We ran HSE on Si3TeO8 (space group No. 5) (keeping the TeSe3O8 lattice) and found that its calculated electronic band gap is 4.20 eV.